Computed values

We ran transition-state theory on rev-vdW-DF2 on r2SCAN+rVV10 geometries on one Xe atom in amorphous hydrogenated silicon carbide (a-SiC:H) containing 42 at.% hydrogen (Si40C44H60 model) (remark: not checked against measurements; the glass is a bond-switching model; uncertain by an order of magnitude or more; a real film may be far more permeable; in some cells the top is approximate, as no saddle converged) and found that its dilute-gas permeability at 25 °C (log10 of the value in mol/(m s Pa), median of 5 cells) is -75.4, its dilute-gas permeability at 200 °C (log10 of the value in mol/(m s Pa), median of 5 cells) is -52.9 and its dilute-gas permeability at 400 °C (log10 of the value in mol/(m s Pa), median of 5 cells) is -41.5.
We ran transition-state theory on r2SCAN on r2SCAN+rVV10 geometries on one He atom in Si28B6P4O75 model of BPSG with three B and two P for every 14 Si (remark: not checked against measurements; the glass is a bond-switching model; uncertain by an order of magnitude or more; a real film may be far more permeable) and found that its dilute-gas permeability at 25 °C (log10 of the value in mol/(m s Pa), median of 5 cells) is -16.9, its dilute-gas permeability at 200 °C (log10 of the value in mol/(m s Pa), median of 5 cells) is -15.4, its dilute-gas permeability at 400 °C (log10 of the value in mol/(m s Pa), median of 5 cells) is -14.6 and its dilute-gas permeability at 900 °C (log10 of the value in mol/(m s Pa), median of 5 cells) is -13.8.